Simulation summary

- ordered Mg0.5Zn0.5Te0.5Se0.5 (space group R3m, no. 160): r²SCAN+rVV10 lattice thermal conductivity κa at 300 K from r2SCAN BTE calculations 14.95 W/m-K, phonon thermal conductivity along b at 300 K from r²SCAN Boltzmann transport calculations 14.95 W/m-K, c-axis lattice thermal conductivity at 300 K from the Boltzmann transport equation with r2SCAN 11.13 W/m-K, phonon MFP at 50% of cumulative κL at 300 K from the Boltzmann transport equation with r2SCAN 115.7 nm, direction-averaged phonon thermal conductivity of the isotopically pure crystal at 300 K from the Boltzmann transport equation with r2SCAN 14.31 W/m-K, relative weight of four-phonon processes in the scattering of heat-conducting phonons at 300 K (r2SCAN Boltzmann transport) 16.4 %
- chromium(II) orthosilicate (space group Fddd, no. 70): r2SCAN meta-GGA (remark: without scattering by spins) lattice thermal conductivity κa at 300 K from r2SCAN BTE calculations 18.67 W/m-K, phonon thermal conductivity along b at 300 K from r²SCAN Boltzmann transport calculations 7.64 W/m-K, c-axis lattice thermal conductivity at 300 K from the Boltzmann transport equation with r2SCAN 24.25 W/m-K, direction-averaged phonon thermal conductivity of the isotopically pure crystal at 300 K from the Boltzmann transport equation with r2SCAN 16.98 W/m-K, max. principal κL (300 K, BTE, r2SCAN) 24.25 W/m-K
- SrMg3GeN4 (space group Cm, no. 8): r2SCAN meta-GGA lattice thermal conductivity κa at 300 K from r2SCAN BTE calculations 7.37 W/m-K, phonon thermal conductivity along b at 300 K from r²SCAN Boltzmann transport calculations 12.98 W/m-K, c-axis lattice thermal conductivity at 300 K from the Boltzmann transport equation with r2SCAN 6.35 W/m-K, phonon MFP at 50% of cumulative κL at 300 K from the Boltzmann transport equation with r2SCAN 44.9 nm, direction-averaged phonon thermal conductivity of the isotopically pure crystal at 300 K from the Boltzmann transport equation with r2SCAN 8.94 W/m-K, relative weight of four-phonon processes in the scattering of heat-conducting phonons at 300 K (r2SCAN Boltzmann transport) 5.0 %
- Zn4Ge2O7(O3) (space group Imm2): r2SCAN meta-GGA lattice thermal conductivity κa at 300 K from r2SCAN BTE calculations 4.74 W/m-K, phonon thermal conductivity along b at 300 K from r²SCAN Boltzmann transport calculations 4.52 W/m-K, c-axis lattice thermal conductivity at 300 K from the Boltzmann transport equation with r2SCAN 5.98 W/m-K, phonon MFP at 50% of cumulative κL at 300 K from the Boltzmann transport equation with r2SCAN 61.0 nm, direction-averaged phonon thermal conductivity of the isotopically pure crystal at 300 K from the Boltzmann transport equation with r2SCAN 5.13 W/m-K, relative weight of four-phonon processes in the scattering of heat-conducting phonons at 300 K (r2SCAN Boltzmann transport) 21.4 %
- Zn2GeS4 (space group I-42m, no. 121): r2SCAN meta-GGA lattice thermal conductivity κa at 300 K from r2SCAN BTE calculations 10.37 W/m-K, phonon thermal conductivity along b at 300 K from r²SCAN Boltzmann transport calculations 10.37 W/m-K, c-axis lattice thermal conductivity at 300 K from the Boltzmann transport equation with r2SCAN 16.82 W/m-K, phonon MFP at 50% of cumulative κL at 300 K from the Boltzmann transport equation with r2SCAN 154.0 nm, direction-averaged phonon thermal conductivity of the isotopically pure crystal at 300 K from the Boltzmann transport equation with r2SCAN 13.10 W/m-K, relative weight of four-phonon processes in the scattering of heat-conducting phonons at 300 K (r2SCAN Boltzmann transport) 9.9 %
- chalcopyrite BeGeAs2: r²SCAN+rVV10 lattice thermal conductivity κa at 300 K from r2SCAN BTE calculations 47.68 W/m-K, phonon thermal conductivity along b at 300 K from r²SCAN Boltzmann transport calculations 47.68 W/m-K, c-axis lattice thermal conductivity at 300 K from the Boltzmann transport equation with r2SCAN 45.80 W/m-K, phonon MFP at 50% of cumulative κL at 300 K from the Boltzmann transport equation with r2SCAN 389.7 nm, direction-averaged phonon thermal conductivity of the isotopically pure crystal at 300 K from the Boltzmann transport equation with r2SCAN 49.69 W/m-K, relative weight of four-phonon processes in the scattering of heat-conducting phonons at 300 K (r2SCAN Boltzmann transport) 6.1 %
- NdGaSb2 (space group I-42d, no. 122): r²SCAN+rVV10 (remark: without scattering by electrons; metallic, and in good metals electrons carry most of the heat; the lattice part leaves out scattering by electrons, so may be too high) lattice thermal conductivity κa at 300 K from r2SCAN BTE calculations 4.71 W/m-K, phonon thermal conductivity along b at 300 K from r²SCAN Boltzmann transport calculations 4.71 W/m-K, c-axis lattice thermal conductivity at 300 K from the Boltzmann transport equation with r2SCAN 1.66 W/m-K, direction-averaged phonon thermal conductivity of the isotopically pure crystal at 300 K from the Boltzmann transport equation with r2SCAN 3.74 W/m-K, max. principal κL (300 K, BTE, r2SCAN) 4.71 W/m-K
- CdAl4As4S (space group R3m, no. 160): r2SCAN meta-GGA lattice thermal conductivity κa at 300 K from r2SCAN BTE calculations 25.44 W/m-K, phonon thermal conductivity along b at 300 K from r²SCAN Boltzmann transport calculations 25.44 W/m-K, c-axis lattice thermal conductivity at 300 K from the Boltzmann transport equation with r2SCAN 8.52 W/m-K, phonon MFP at 50% of cumulative κL at 300 K from the Boltzmann transport equation with r2SCAN 93.2 nm, direction-averaged phonon thermal conductivity of the isotopically pure crystal at 300 K from the Boltzmann transport equation with r2SCAN 20.04 W/m-K, relative weight of four-phonon processes in the scattering of heat-conducting phonons at 300 K (r2SCAN Boltzmann transport) 14.6 %
- SrSnI4 (space group C2/m): r²SCAN+rVV10 lattice thermal conductivity κa at 300 K from r2SCAN BTE calculations 0.43 W/m-K, phonon thermal conductivity along b at 300 K from r²SCAN Boltzmann transport calculations 0.94 W/m-K, c-axis lattice thermal conductivity at 300 K from the Boltzmann transport equation with r2SCAN 0.76 W/m-K, phonon MFP at 50% of cumulative κL at 300 K from the Boltzmann transport equation with r2SCAN 8.3 nm, direction-averaged phonon thermal conductivity of the isotopically pure crystal at 300 K from the Boltzmann transport equation with r2SCAN 0.68 W/m-K, relative weight of four-phonon processes in the scattering of heat-conducting phonons at 300 K (r2SCAN Boltzmann transport) 20.5 %
- In2GeS (space group I-42d, no. 122): r2SCAN meta-GGA lattice thermal conductivity κa at 300 K from r2SCAN BTE calculations 8.14 W/m-K, phonon thermal conductivity along b at 300 K from r²SCAN Boltzmann transport calculations 8.14 W/m-K, c-axis lattice thermal conductivity at 300 K from the Boltzmann transport equation with r2SCAN 7.80 W/m-K, phonon MFP at 50% of cumulative κL at 300 K from the Boltzmann transport equation with r2SCAN 117.3 nm, direction-averaged phonon thermal conductivity of the isotopically pure crystal at 300 K from the Boltzmann transport equation with r2SCAN 8.13 W/m-K, relative weight of four-phonon processes in the scattering of heat-conducting phonons at 300 K (r2SCAN Boltzmann transport) 19.9 %
- Be2PbGeSb4 (space group I-4, no. 82): r2SCAN meta-GGA (remark: without scattering by electrons; metallic, and in good metals electrons carry most of the heat; the lattice part leaves out scattering by electrons, so may be too high) lattice thermal conductivity κa at 300 K from r2SCAN BTE calculations 14.42 W/m-K, phonon thermal conductivity along b at 300 K from r²SCAN Boltzmann transport calculations 14.42 W/m-K, c-axis lattice thermal conductivity at 300 K from the Boltzmann transport equation with r2SCAN 10.94 W/m-K, direction-averaged phonon thermal conductivity of the isotopically pure crystal at 300 K from the Boltzmann transport equation with r2SCAN 13.46 W/m-K, max. principal κL (300 K, BTE, r2SCAN) 14.42 W/m-K
- WO3 (space group P21/c): r2SCAN meta-GGA lattice thermal conductivity κa at 300 K from r2SCAN BTE calculations 11.15 W/m-K, phonon thermal conductivity along b at 300 K from r²SCAN Boltzmann transport calculations 8.25 W/m-K, c-axis lattice thermal conductivity at 300 K from the Boltzmann transport equation with r2SCAN 6.20 W/m-K, phonon MFP at 50% of cumulative κL at 300 K from the Boltzmann transport equation with r2SCAN 17.1 nm, direction-averaged phonon thermal conductivity of the isotopically pure crystal at 300 K from the Boltzmann transport equation with r2SCAN 8.55 W/m-K, relative weight of four-phonon processes in the scattering of heat-conducting phonons at 300 K (r2SCAN Boltzmann transport) 6.7 %
- Bi4Al2S9 (space group P-3c1, no. 165): r²SCAN+rVV10 lattice thermal conductivity κa at 300 K from r2SCAN BTE calculations 1.11 W/m-K, phonon thermal conductivity along b at 300 K from r²SCAN Boltzmann transport calculations 1.11 W/m-K, c-axis lattice thermal conductivity at 300 K from the Boltzmann transport equation with r2SCAN 1.43 W/m-K, phonon MFP at 50% of cumulative κL at 300 K from the Boltzmann transport equation with r2SCAN 18.2 nm, direction-averaged phonon thermal conductivity of the isotopically pure crystal at 300 K from the Boltzmann transport equation with r2SCAN 1.22 W/m-K, relative weight of four-phonon processes in the scattering of heat-conducting phonons at 300 K (r2SCAN Boltzmann transport) 8.0 %
- CdAsP (space group I212121, no. 24): r²SCAN+rVV10 lattice thermal conductivity κa at 300 K from r2SCAN BTE calculations 6.13 W/m-K, phonon thermal conductivity along b at 300 K from r²SCAN Boltzmann transport calculations 3.47 W/m-K, c-axis lattice thermal conductivity at 300 K from the Boltzmann transport equation with r2SCAN 4.19 W/m-K, phonon MFP at 50% of cumulative κL at 300 K from the Boltzmann transport equation with r2SCAN 82.8 nm, direction-averaged phonon thermal conductivity of the isotopically pure crystal at 300 K from the Boltzmann transport equation with r2SCAN 4.64 W/m-K, relative weight of four-phonon processes in the scattering of heat-conducting phonons at 300 K (r2SCAN Boltzmann transport) 9.0 %
- Ca2ZrTiGe2O10 (space group P-1): r2SCAN meta-GGA lattice thermal conductivity κa at 300 K from r2SCAN BTE calculations 3.07 W/m-K, phonon thermal conductivity along b at 300 K from r²SCAN Boltzmann transport calculations 3.56 W/m-K, c-axis lattice thermal conductivity at 300 K from the Boltzmann transport equation with r2SCAN 2.89 W/m-K, phonon MFP at 50% of cumulative κL at 300 K from the Boltzmann transport equation with r2SCAN 11.2 nm, direction-averaged phonon thermal conductivity of the isotopically pure crystal at 300 K from the Boltzmann transport equation with r2SCAN 3.22 W/m-K, relative weight of four-phonon processes in the scattering of heat-conducting phonons at 300 K (r2SCAN Boltzmann transport) 12.8 %
- half-Heusler NbRuSb: r2SCAN meta-GGA lattice thermal conductivity κa at 300 K from r2SCAN BTE calculations 23.48 W/m-K, phonon thermal conductivity along b at 300 K from r²SCAN Boltzmann transport calculations 23.48 W/m-K, c-axis lattice thermal conductivity at 300 K from the Boltzmann transport equation with r2SCAN 23.48 W/m-K, phonon MFP at 50% of cumulative κL at 300 K from the Boltzmann transport equation with r2SCAN 68.3 nm, direction-averaged phonon thermal conductivity of the isotopically pure crystal at 300 K from the Boltzmann transport equation with r2SCAN 24.31 W/m-K, relative weight of four-phonon processes in the scattering of heat-conducting phonons at 300 K (r2SCAN Boltzmann transport) 3.6 %
- Ca6HfO8 (space group Fm-3m): r2SCAN meta-GGA lattice thermal conductivity κa at 300 K from r2SCAN BTE calculations 7.53 W/m-K, phonon thermal conductivity along b at 300 K from r²SCAN Boltzmann transport calculations 7.53 W/m-K, c-axis lattice thermal conductivity at 300 K from the Boltzmann transport equation with r2SCAN 7.53 W/m-K, phonon MFP at 50% of cumulative κL at 300 K from the Boltzmann transport equation with r2SCAN 52.4 nm, direction-averaged phonon thermal conductivity of the isotopically pure crystal at 300 K from the Boltzmann transport equation with r2SCAN 7.60 W/m-K, relative weight of four-phonon processes in the scattering of heat-conducting phonons at 300 K (r2SCAN Boltzmann transport) 4.1 %
- CaFe2O4-type strontium scandate: r2SCAN meta-GGA lattice thermal conductivity κa at 300 K from r2SCAN BTE calculations 5.44 W/m-K, phonon thermal conductivity along b at 300 K from r²SCAN Boltzmann transport calculations 11.10 W/m-K, c-axis lattice thermal conductivity at 300 K from the Boltzmann transport equation with r2SCAN 4.91 W/m-K, phonon MFP at 50% of cumulative κL at 300 K from the Boltzmann transport equation with r2SCAN 26.3 nm, direction-averaged phonon thermal conductivity of the isotopically pure crystal at 300 K from the Boltzmann transport equation with r2SCAN 7.18 W/m-K, relative weight of four-phonon processes in the scattering of heat-conducting phonons at 300 K (r2SCAN Boltzmann transport) 3.9 %
- CsTlO2 (space group P63/mmc, no. 194): r2SCAN meta-GGA lattice thermal conductivity κa at 300 K from r2SCAN BTE calculations 3.49 W/m-K, phonon thermal conductivity along b at 300 K from r²SCAN Boltzmann transport calculations 3.49 W/m-K, c-axis lattice thermal conductivity at 300 K from the Boltzmann transport equation with r2SCAN 2.20 W/m-K, phonon MFP at 50% of cumulative κL at 300 K from the Boltzmann transport equation with r2SCAN 7.6 nm, direction-averaged phonon thermal conductivity of the isotopically pure crystal at 300 K from the Boltzmann transport equation with r2SCAN 3.06 W/m-K, relative weight of four-phonon processes in the scattering of heat-conducting phonons at 300 K (r2SCAN Boltzmann transport) 7.9 %
- PbTi2O5 (space group Pmmn): r2SCAN meta-GGA lattice thermal conductivity κa at 300 K from r2SCAN BTE calculations 3.97 W/m-K, phonon thermal conductivity along b at 300 K from r²SCAN Boltzmann transport calculations 2.98 W/m-K, c-axis lattice thermal conductivity at 300 K from the Boltzmann transport equation with r2SCAN 1.37 W/m-K, phonon MFP at 50% of cumulative κL at 300 K from the Boltzmann transport equation with r2SCAN 2.9 nm, direction-averaged phonon thermal conductivity of the isotopically pure crystal at 300 K from the Boltzmann transport equation with r2SCAN 2.79 W/m-K, relative weight of four-phonon processes in the scattering of heat-conducting phonons at 300 K (r2SCAN Boltzmann transport) 17.2 %
- thorium nitride chloride (space group P4/nmm, no. 129): r2SCAN meta-GGA lattice thermal conductivity κa at 300 K from r2SCAN BTE calculations 11.01 W/m-K, phonon thermal conductivity along b at 300 K from r²SCAN Boltzmann transport calculations 11.01 W/m-K, c-axis lattice thermal conductivity at 300 K from the Boltzmann transport equation with r2SCAN 1.82 W/m-K, phonon MFP at 50% of cumulative κL at 300 K from the Boltzmann transport equation with r2SCAN 14.7 nm, direction-averaged phonon thermal conductivity of the isotopically pure crystal at 300 K from the Boltzmann transport equation with r2SCAN 8.02 W/m-K, relative weight of four-phonon processes in the scattering of heat-conducting phonons at 300 K (r2SCAN Boltzmann transport) 10.2 %
- KGe3As3 (space group Pnma, no. 62): r²SCAN+rVV10 lattice thermal conductivity κa at 300 K from r2SCAN BTE calculations 1.26 W/m-K, phonon thermal conductivity along b at 300 K from r²SCAN Boltzmann transport calculations 5.53 W/m-K, c-axis lattice thermal conductivity at 300 K from the Boltzmann transport equation with r2SCAN 0.42 W/m-K, phonon MFP at 50% of cumulative κL at 300 K from the Boltzmann transport equation with r2SCAN 21.6 nm, direction-averaged phonon thermal conductivity of the isotopically pure crystal at 300 K from the Boltzmann transport equation with r2SCAN 2.49 W/m-K, relative weight of four-phonon processes in the scattering of heat-conducting phonons at 300 K (r2SCAN Boltzmann transport) 10.2 %
- BaTeS3 (space group Pnma, no. 62): r²SCAN+rVV10 lattice thermal conductivity κa at 300 K from r2SCAN BTE calculations 0.81 W/m-K, phonon thermal conductivity along b at 300 K from r²SCAN Boltzmann transport calculations 0.73 W/m-K, c-axis lattice thermal conductivity at 300 K from the Boltzmann transport equation with r2SCAN 0.72 W/m-K, phonon MFP at 50% of cumulative κL at 300 K from the Boltzmann transport equation with r2SCAN 8.5 nm, direction-averaged phonon thermal conductivity of the isotopically pure crystal at 300 K from the Boltzmann transport equation with r2SCAN 0.76 W/m-K, relative weight of four-phonon processes in the scattering of heat-conducting phonons at 300 K (r2SCAN Boltzmann transport) 15.6 %
- Al4(P2S6)3 (space group C2, no. 5): r²SCAN+rVV10 lattice thermal conductivity κa at 300 K from r2SCAN BTE calculations 7.91 W/m-K, phonon thermal conductivity along b at 300 K from r²SCAN Boltzmann transport calculations 7.92 W/m-K, c-axis lattice thermal conductivity at 300 K from the Boltzmann transport equation with r2SCAN 2.46 W/m-K, phonon MFP at 50% of cumulative κL at 300 K from the Boltzmann transport equation with r2SCAN 78.6 nm, direction-averaged phonon thermal conductivity of the isotopically pure crystal at 300 K from the Boltzmann transport equation with r2SCAN 5.95 W/m-K, relative weight of four-phonon processes in the scattering of heat-conducting phonons at 300 K (r2SCAN Boltzmann transport) 4.0 %